triclinic Fe4S3 [P-1, #2] by r²SCAN+rVV10 -> largest atomic moment 2.97 μB, magnetisation 0.00 T, lead of parallel spins over the best other order -80 meV per magnetic atom
LiMgSc5V2N8 [P3m1] by r2SCAN -> largest atomic moment 1.29 μB, magnetisation 0.00 T, size of the spin polarisation at Fermi level 0.00 %, lead of parallel spins over the best other order -103 meV per magnetic atom
orthorhombic Mn3VO4 [Cmmm, #65] by r²SCAN+U -> largest atomic moment 4.26 μB, magnetisation 0.00 T, lead of parallel spins over the best other order -116 meV per magnetic atom
rhombohedral LaSc2NbS6 [R3, #146] by r²SCAN+rVV10 (remark: the magnetic order is undecided) -> largest atomic moment 0.08 μB, magnetisation 0.00 T, size of the spin polarisation at Fermi level 50 %